{"formula": "V5InC2", "sg": "Immm, #71", "xc": "DFT-PBEsol", "remark": "without LO-TO splitting", "highest Γ-point phonon frequency [cm-1]": 646}
{"formula": "W2SnS6", "sg": "P3m1, #156", "case": "-2% equibiaxial strain in (0001)", "xc": "r2SCAN+D3(BJ)", "average volume per atom [Å³/atom]": 18.8}
{"formula": "Zr2N2O", "sg": "C2/m, #12", "case": "+1% equibiaxial strain in (100)", "xc": "DFT-PBEsol", "average volume per atom [Å³/atom]": 12.0}
{"formula": "B1 RbF", "case": "uniaxially strained by +1% along [001]", "xc": "DFT-PBEsol", "remark": "doubtful", "directionally averaged hole effective mass (harmonic mean) [m₀]": 2.717}
{"formula": "V2Al", "sg": "Cmcm", "xc": "TM", "spectral reflectance at 589 nm [%]": 54.91, "optical constant n at 589 nm": 3.398, "Im(ñ) at 589 nm": 3.286, "optical constant n at 193 nm": 1.621, "Im(ñ) at 193 nm": 2.120}
{"formula": "Nb4Zn3", "sg": "P6/mmm", "case": "on the lattice of Nb4Al3", "xc": "DFT (LDA)", "remark": "doubtful", "electronic density of states near the Fermi level (within about 0.2 eV) [states/eV per atom]": 0.667}
{"formula": "ordered Sr0.5Ca1.5IrAgN", "sg": "Fmmm, #69", "xc": "HSE12s", "calculated bandgap [eV]": 0.00}
{"formula": "Sc2GaZn", "sg": "Fm-3m, #225", "xc": "DFT-PBEsol", "lowest optical-branch frequency at the BZ center (negative for an imaginary mode) [cm-1]": 148.0}